r2SCAN predicts that Cs4GeO4 (space group P-1, No. 2) has an average Bader volume per Cs atom of 34.8 Å3, an average Bader volume per Ge atom of 8.3 Å3 and an average Bader volume per O atom of 18.3 Å3.

r2SCAN gives Zn3RhCa4 (space group Pmm2, No. 25) a reflectance at 450 nm of 55 %, a reflectance at 550 nm of 61 %, a reflectance at 633 nm of 65 % and a reflectance at 650 nm of 65 %.

r2SCAN+rVV10 gives AlAg2GeTe4 (space group Pmn2_1, No. 31) a B0 of 44 GPa.

r2SCAN predicts that AlAgLa2 (space group Pmm2, No. 25) has a maximum ρλ over the transport axes of 28.3 ×10⁻¹⁶ Ω m².

r2SCAN gives MoPt2Ge2Si (space group Pmc21) a C_abs/V of a small sphere in water (400–700 nm) of 9.1 μm²/μm³ and a C_abs/V of a small sphere in water (700–1350 nm) of 3.8 μm²/μm³.

r2SCAN predicts that TaHf3C4 (space group R-3m, No. 166) has a ⟨ε2^inter⟩ (800–2500 nm) of 13.

r2SCAN gives SrLi2P2O7 (space group R32, No. 155) an EFG Vzz (Li) of 0.36 ×10²¹ V/m², an EFG asymmetry parameter η at the Li site of 0.00, a Li quadrupolar coupling magnitude of 0.352 MHz, a highest pure quadrupole resonance frequency of lithium of 0.176 MHz, an EFG Vzz (Sr) of -4.95 ×10²¹ V/m² and an EFG asymmetry parameter η at the Sr site of 0.00.

r2SCAN predicts that WV3Nb (space group C2/m, No. 12) has a single-crystal elastic constant C46 of -21.3 GPa.

r2SCAN+rVV10 gives SrCuSb (space group P-6m2) a maximum ρλ over the transport axes of 79.3 ×10⁻¹⁶ Ω m².

r2SCAN gives TiCaN2 (space group Pmmn, No. 59) an effective mass of holes in the b direction of 0.49 mₑ, a hole effective mass along a of 0.54 mₑ and a mh* along c of 1.5 mₑ.

r2SCAN gives Ru2CoLa8 (space group C2/m, No. 12) a shortest La–Co bond length of 2.59 angstrom and a shortest La–Ru bond length of 2.60 angstrom.

HSE06 predicts that PtNa3H4 (space group Cmcm, No. 63) has a calculated energy band gap of 0.00 eV.

r2SCAN gives Tb2Ni2In (space group P4/mbm) (remark: metallic, and in good metals electrons carry most of the heat) a bulk-to-shear modulus ratio of 2.24, a longitudinal wave velocity of 3.90 km s⁻¹, a transverse sound velocity of 2.07 km s⁻¹, an average sound velocity of 2.31 km s⁻¹, a Debye temperature θD of 254 K and a minimum lattice thermal conductivity κ_min of 0.61 W/m-K.

r2SCAN predicts that Hf4N3 (space group C2/m, No. 12) has a maximum ρλ over the transport axes of 19.5 ×10⁻¹⁶ Ω m².

r2SCAN+rVV10 gives UFeBa3S6 (space group R-3c, No. 167) a crystallographic density Dx of 5.32 g cm⁻³.

r2SCAN+rVV10 predicts that BaRb3Cs3I8 (space group R-3m, No. 166) has an I 5p orbital occupancy per atom of 5.8 and a barycentre of the filled part of the I 5p band referenced to the valence band edge Ev of -0.43 eV.

r2SCAN+U predicts that Li2FeP2O7 (space group P21) has an EFG Vzz (Fe) of 20.4 ×10²¹ V/m² and an EFG asymmetry parameter η at the Fe site of 0.17.

r2SCAN gives Pb3Pd2RhY2Yb (space group Amm2, No. 38) an average Bader volume per Yb atom of 16.4 Å3, an average Bader volume per Y atom of 15.9 Å3, an average Bader volume per Rh atom of 20.8 Å3, an average Bader volume per Pd atom of 25.8 Å3 and an average Bader volume per Pb atom of 26.7 Å3.

r2SCAN+U predicts that V2O3F (space group C2) has a CBM effective mass of 4.30 mₑ.

r2SCAN gives Pt3Ni2Ge (space group Cmmm, No. 65) a V/N of 13.7 Å3/atom.

r2SCAN predicts that LiAmTi2O6 (space group Pmc21) has an O 2p orbital occupancy per atom of 4.9 and a barycentre of the filled part of the O 2p band referenced to the valence band edge Ev of -4.03 eV.

r2SCAN predicts that GaCr2V (space group P4_2/mmc, No. 131) has a Bader partial charge averaged over V sites of 0.49 e, a Bader partial charge averaged over Cr sites of 0.20 e and a Bader partial charge averaged over Ga sites of -0.90 e.

r2SCAN gives OsBiBaO6 (space group P312, No. 149) a total DOS at the Fermi energy calculated with SOC of 0.43 per eV per atom.

r2SCAN+rVV10 gives Bi3La6Sb2Te (space group C2/m, No. 12) a heat of formation of -1.49 eV per atom.